Q: What does r2SCAN+rVV10 give for the barium gold tin antimonide BaAuSnSb [Cmcm]?
A: The magnetic moment per atom is 0.0 μB per atom.

Task: estimate the phonons alone in PBEsol, at 300 K result for intermetallic PtZn$_2$ [P4/mmm].
Answer: electron mean free path at room temperature 22.4 nm

Task: estimate the r²SCAN result for intermetallic MgIr$_6$ [R-3].
Answer: magnetic moment per atom 0.0 μB per atom

Q: What does r²SCAN give for the cesium zinc antimonide CsZnSb$_2$ [P2$_1$/c]?
A: The volumetric mass density is 4.82 g cm⁻³, the energy above the convex hull of competing phases is 26 meV per atom and the atomization energy per atom is 2.18 eV/atom.

Q: What does GGA-PBEsol give for the barium rhenium phosphide BaRe$_2$P$_2$ [I4/mmm]?
A: The enthalpy of formation is -0.6 eV/atom.

Task: estimate the r2SCAN, from the optical spectrum result for the potassium barium bismuth oxide KBa$_3$Bi$_4$O$_{12}$ [Im-3m].
Answer: ω$_p$,intra 3.86 eV

Q: What does r2SCAN, from the optical spectrum give for the thallium iridium oxide TlIr$_2$O$_4$ [P2/m]?
A: The ω$_p$,intra is 1.80 eV.

Task: estimate the r2SCAN+rVV10, for the best-conducting or the mean polarisation result for the thallium telluride TlTe$_3$ [Cmcm].
Answer: ħω_p of the lowest plasmon (most conductive polarisation or polarisation average) 12.85 eV

Task: estimate the r2SCAN+rVV10 result for Ta$_3$SeS$_5$ [P31m].
Answer: calculated E$_g$ 0.0 eV

Task: estimate the r²SCAN result for intermetallic SrIn$_6$Bi [P4/mmm].
Answer: average volume per atom 28 Å3/atom

Task: estimate the r2SCAN+rVV10 result for Mg$_2$OsC$_6$N$_6$ [P-31m].
Answer: lowest optical phonon frequency 130 1/cm, maximum zone-center phonon frequency with LO-TO splitting 2191 1/cm, total width of the hyperbolic bands 129 1/cm and lowest polar phonon frequency 130 1/cm

Task: estimate the evGW0 from r2SCAN result for defect chalcopyrite mercury gallium selenide.
Answer: minimum direct band gap (evGW0) 2.20 eV
In the lab, it shows a smallest direct gap of 1.95 eV (thiogallate, 300 K, optical).